Nb3Al2N (P4132): theory against experiment

Band gap
- calculated, r2SCAN meta-GGA: 0.00 eV
- measured: 0 eV (A13, a metal, no gap)

Density
- calculated, r2SCAN meta-GGA: 6.61 g/cm³
- measured: 6.61 g/cm³ (cubic, X-ray density from lattice parameter)